ReMoSe4 (P-3m1), on the lattice of SnMoSe4 by LDA -> DOS within ~0.4 eV of E_F 0.422 states/eV per atom
orthorhombic Co2W2CS (Pmn21), +3% [010] uniaxial strain by PBE -> DOS within ~0.4 eV of E_F 0.583 states/eV per atom, energy difference ΔE with respect to the unstrained lattice 0.908 meV atom⁻¹, uniaxial stress (tension positive) 1.804 GPa
monoclinic Co2PAs2Cl (P21) by PBE (remark: doubtful: the average over energy may be far from the value at the Fermi level itself, and can even change the other way) -> DOS within ~0.4 eV of E_F 0.338 states/eV per atom
trigonal AuSb2GaTe5 (P-3m1) by rVV10 -> DOS within ~0.4 eV of E_F 0.483 states/eV per atom
trigonal In2Cu3Li (P-3m1) by WC -> DOS within ~0.4 eV of E_F 0.376 states/eV per atom
pyrite-type PdS2 (Pa-3) by r2SCAN+SOC -> DOS within ~0.4 eV of E_F 0.546 states/eV per atom
tetragonal CrZr10Sb5 (I422) by PBE -> DOS within ~0.4 eV of E_F 0.835 states/eV per atom
Si2GeSn (Cm), +1% uniaxial strain along [100], other dimensions held by LDA -> DOS within ~0.4 eV of E_F 0.118 states/eV per atom
orthorhombic Bi2MgO5 (Cmcm) by rSCAN -> DOS within ~0.4 eV of E_F 0.289 states/eV per atom
RbNi4In6 (P-6m2), on the lattice of RbAu4In6 by SCAN -> DOS within ~0.4 eV of E_F 0.645 states/eV per atom
VHf2NbO8 (Cmm2) by LDA -> DOS within ~0.4 eV of E_F 0.340 states/eV per atom, spin polarisation in the vicinity of the Fermi level 89.48 %, largest on-site spin moment 1.562 μ_B
hexagonal Co2Mo (P63/mmc) by PBE -> DOS within ~0.4 eV of E_F 1.615 states/eV per atom
Hf2Sn2PtTe10 (P3m1) by LDA -> DOS within ~0.4 eV of E_F 0.399 states/eV per atom
Re4S2SeTe5 (P3m1) by rev-vdW-DF2 -> DOS within ~0.4 eV of E_F 0.785 states/eV per atom
orthorhombic TlCu2LaBa2O7 (Pmm2), uniaxial strain ∥ [001]: +1%, transverse dimensions constant by PBEsol (remark: doubtful) -> DOS within ~0.4 eV of E_F 0.161 states/eV per atom
monoclinic Mo3TaS5Se3 (Pm) by PBE+rVV10L -> DOS within ~0.4 eV of E_F 0.233 states/eV per atom